DFT results

Within r²SCAN, Ni2CrVO6 in P21/m is found to have a net spin moment of 0.10 μB/atom.

AgCdNiF6 (silver cadmium nickel fluoride) in No. 163 was studied in r²SCAN, where its net spin moment equals 0.33 μB/atom.

Within LDA, Hf2Nb2CrN5 (hafnium niobium chromium nitride) in No. 139 (+2.4% biaxial strain in the (001) plane, other dimensions held) is found to have a net spin moment of 0.20 μB/atom.

Within HSE06, CrBr2 in C2/m (remark: not the ground state) is found to have a net spin moment of 1.33 μB/atom.

Ba2CoMoO6 (barium cobalt molybdenum oxide) in No. 225 (+1% biaxial strain in the (001) plane) was studied in r²SCAN, where its net spin moment equals 0.30 μB/atom.

MnPS3 in C2/m (+0.8% biaxial strain in the (001) plane) was studied in optB88-vdW, where its net spin moment equals 0.00 μB/atom.

Within PBE, CoAu2Ag in I4/mmm is found to have a net spin moment of 0.00 μB/atom.

CeLaSb2Te2 in P4mm (-1.5% uniaxial strain along [100]) was studied in r²SCAN, where its net spin moment equals 0.12 μB/atom.

Within LDA, MnFe7 intermetallic in No. 10 is found to have a net spin moment of 1.96 μB/atom.

Nd2CuO4 (neodymium copper oxide) in No. 139 (+0.75% biaxial strain in the (001) plane) was studied in r²SCAN, where its net spin moment equals 0.82 μB/atom.

isoferroplatinum (FePt3) was studied in WC (remark: not the ground state), where its net spin moment equals 1.08 μB/atom. Measurements on FePt3 (disordered, Fm-3m) find a saturation moment per atom of 1 μB (disordered by plastic deformation, 24.9 at.% Fe).

Li2Ag4CoO4 (lithium silver cobalt oxide) in No. 137 was studied in PBE+U, where its net spin moment equals 0.28 μB/atom.

Within PBEsol, FeCo6 intermetallic in No. 63 is found to have a net spin moment of 1.73 μB/atom.

GeFe2O4 in No. 227 (spins alternating (001) planes) was studied in r2SCAN+rVV10, where its net spin moment equals 0.00 μB/atom.

VBGe2 in No. 160 was studied in LDA, where its net spin moment equals 0.67 μB/atom.

Fe3Ni3Si2 in Pmmm was studied in PBE, where its net spin moment equals 0.81 μB/atom.

CuScPCl in No. 160 (on the lattice of CuScAsCl) was studied in vdW-DF, where its net spin moment equals 0.00 μB/atom.

NbMnC (niobium manganese carbide) in No. 119 was studied in PBEsol, where its net spin moment equals 0.66 μB/atom.

A 2D form of MnPTe3 was studied in PBEsol, where its net spin moment equals 0.84 μB/atom.

Within r²SCAN, SmAuGa3 intermetallic in No. 119 is found to have a net spin moment of 1.15 μB/atom.

Within PBE+U, NaV6O15 in Cm is found to have a net spin moment of 0.04 μB/atom.

Within HSE06, FeTe in Cmme is found to have a net spin moment of 0.00 μB/atom.

Within PBE, bcc Fe (+1.2% uniaxial strain along [001]) is found to have a net spin moment of 2.09 μB/atom. Experimentally, unstrained Fe (bcc, Im-3m) has a saturation moment per atom of 2.2 μB.

NaTl2MnO3 (sodium thallium manganese oxide) in No. 136 was studied in PBE+U, where its net spin moment equals 0.00 μB/atom.